Compound, Symmetry, Case, Functional, Result, measured
Cu₂GeSe₄, "I4̄2m, tetragonal", -, DFT-r2SCAN, ρ_calc 5.42 g cm⁻³; energy relative to competing phases 67 meV per atom; cohesive energy 3.33 eV atom⁻¹; DOS at the Fermi level 0.80 per eV per atom, -
PdGd₂Ge₂, "C2/m, monoclinic", -, DFT-r2SCAN, ρ_calc 8.82 g cm⁻³; energy relative to competing phases 1 meV per atom; cohesive energy 4.95 eV atom⁻¹; DOS at the Fermi level 0.41 per eV per atom, -
Zn₃Ti₃N, "Fd3̄m, cubic", -, DFT-r2SCAN, ρ_calc 6.34 g cm⁻³; energy relative to competing phases -11 meV per atom; cohesive energy 4.13 eV atom⁻¹; DOS at the Fermi level 0.60 per eV per atom, -
Al₃Ga₂₈SbO₄₈, "P1, triclinic", -, DFT-HSE06, ρ_calc 5.73 g cm⁻³, -
SrVTeO6, P-31c, -, DFT-r2SCAN, ρ_calc 4.87 g cm⁻³; energy relative to competing phases 22 meV per atom; cohesive energy 5.09 eV atom⁻¹, -
PN₉S, "P2₁/c, monoclinic", -, r2SCAN+rVV10, ρ_calc 1.81 g cm⁻³; energy relative to competing phases 615 meV per atom; cohesive energy 4.05 eV atom⁻¹, -
InMg₂AgSe₄, "Pmn2₁, orthorhombic", -, DFT-r2SCAN, ρ_calc 4.49 g cm⁻³; energy relative to competing phases 7 meV per atom; cohesive energy 3.35 eV atom⁻¹, -
Ga₁₅MnCu₁₆Se₂₄S₈, "P1, triclinic", -, DFT-r2SCAN, ρ_calc 5.27 g cm⁻³; energy relative to competing phases 7 meV per atom; cohesive energy 3.61 eV atom⁻¹; DOS at the Fermi level 0.16 per eV per atom, -
Ir₂Sc₇S₂, "Imm2, orthorhombic", -, DFT-r2SCAN, ρ_calc 5.95 g cm⁻³; energy relative to competing phases 34 meV per atom; cohesive energy 5.63 eV atom⁻¹; DOS at the Fermi level 0.51 per eV per atom, -
ScLiRb₂Cl₆, "Fm3̄m, cubic", -, r2SCAN+rVV10, ρ_calc 2.89 g cm⁻³; energy relative to competing phases -18 meV per atom; cohesive energy 3.96 eV atom⁻¹, -
NiCu₁₆Y₇O₃₂, "P1, triclinic", -, r2SCAN+U, ρ_calc 6.09 g cm⁻³; energy relative to competing phases 25 meV per atom, -
Hf2Ta2SiC3, R3m, no spin, DFT-r2SCAN, ρ_calc 12.30 g cm⁻³; cohesive energy 7.76 eV atom⁻¹; DOS at the Fermi level 0.401 per eV per atom, -
SrFe2Sb2O8, P21/c, -, r2SCAN+U, ρ_calc 4.92 g cm⁻³; energy relative to competing phases 234 meV per atom, -
In₅P₃S₃, "Pmm2, orthorhombic", -, r2SCAN+rVV10, ρ_calc 4.39 g cm⁻³; energy relative to competing phases 42 meV per atom; cohesive energy 3.51 eV atom⁻¹, -
Hg₁₅Cu₃₂CaO₆₄, "I4̄, tetragonal", -, r2SCAN+U, ρ_calc 8.18 g cm⁻³; energy relative to competing phases 58 meV per atom, -
CaY3, P63/mmc, -, DFT-r2SCAN, ρ_calc 3.64 g cm⁻³; energy relative to competing phases 75 meV per atom; cohesive energy 3.54 eV atom⁻¹; DOS at the Fermi level 0.79 per eV per atom, -
Ni₃Te₄, "C2/m, monoclinic", -, r2SCAN+rVV10, ρ_calc 8.12 g cm⁻³; energy relative to competing phases 19 meV per atom; cohesive energy 3.75 eV atom⁻¹; DOS at the Fermi level 0.53 per eV per atom, -
Bi₄Rb₂Se₇, "P2₁/m, monoclinic", -, DFT-r2SCAN, ρ_calc 6.11 g cm⁻³; energy relative to competing phases -1 meV per atom; cohesive energy 2.91 eV atom⁻¹, -
Pt₅Mg₂Si₃, "P4/mbm, tetragonal", -, r2SCAN+rVV10, ρ_calc 12.02 g cm⁻³; energy relative to competing phases 178 meV per atom; cohesive energy 5.49 eV atom⁻¹; DOS at the Fermi level 0.33 per eV per atom, -
SnTi₂₃Zn₁₂O₆₀, "Cm, monoclinic", -, DFT-r2SCAN, ρ_calc 3.86 g cm⁻³; energy relative to competing phases 127 meV per atom; cohesive energy 5.86 eV atom⁻¹, -
Ti₃Bi₄O₁₂, "Cc, monoclinic", -, DFT-r2SCAN, ρ_calc 7.96 g cm⁻³; energy relative to competing phases -14 meV per atom; cohesive energy 5.30 eV atom⁻¹, "Ti3Bi4O12 (phase not stated): density 7.85 g/cm³ (298 K, orthorhombic crystals)"
Na8SnSb4, Fd-3m, -, r2SCAN+rVV10, ρ_calc 3.29 g cm⁻³; energy relative to competing phases -4 meV per atom; cohesive energy 2.33 eV atom⁻¹, -
Ti3AsN, Cmcm, -, DFT-r2SCAN, ρ_calc 5.83 g cm⁻³; energy relative to competing phases -34 meV per atom; cohesive energy 5.74 eV atom⁻¹; DOS at the Fermi level 0.44 per eV per atom, -
Al₅Mo, "P6₃22, hexagonal", no spin, DFT-r2SCAN, ρ_calc 4.22 g cm⁻³; cohesive energy 4.20 eV atom⁻¹; DOS at the Fermi level 0.159 per eV per atom, Al5Mo (phase not stated): density 3.981 g/cm³ (X-ray)
Bi₂Sc₃Te, "C2/m, monoclinic", -, r2SCAN+rVV10, ρ_calc 7.17 g cm⁻³; energy relative to competing phases 20 meV per atom; cohesive energy 4.39 eV atom⁻¹; DOS at the Fermi level 0.39 per eV per atom, -
WTe₃O₁₂, "P1̄, triclinic", -, DFT-HSE06, ρ_calc 6.63 g cm⁻³; energy relative to competing phases 16 meV per atom, -
K3Au3Ga, C2/m, -, DFT-r2SCAN, ρ_calc 6.41 g cm⁻³; energy relative to competing phases 19 meV per atom; cohesive energy 2.56 eV atom⁻¹; DOS at the Fermi level 0.35 per eV per atom, -
BaSr(O2)2, C2/m, -, DFT-r2SCAN, ρ_calc 5.13 g cm⁻³; energy relative to competing phases 32 meV per atom; cohesive energy 4.57 eV atom⁻¹, -
Ca2CuAg, Amm2, -, DFT-PBEsol, ρ_calc 4.28 g cm⁻³; energy relative to competing phases 23 meV per atom; DOS at the Fermi level 0.58 per eV per atom, -
Zr₂CO, "R3̄m, rhombohedral", -, DFT-r2SCAN, ρ_calc 6.90 g cm⁻³; cohesive energy 7.43 eV atom⁻¹; DOS at the Fermi level 0.26 per eV per atom, -
CrB-type HfAl, Cmcm, -, DFT-r2SCAN, ρ_calc 9.09 g cm⁻³; energy relative to competing phases 20 meV per atom; cohesive energy 5.43 eV atom⁻¹; DOS at the Fermi level 0.51 per eV per atom, density 9.042 g/cm³ (X-ray)
In₅CoGd, "P4/mmm, tetragonal", -, DFT-r2SCAN, ρ_calc 8.45 g cm⁻³; energy relative to competing phases 2 meV per atom; cohesive energy 3.27 eV atom⁻¹; DOS at the Fermi level 0.33 per eV per atom, -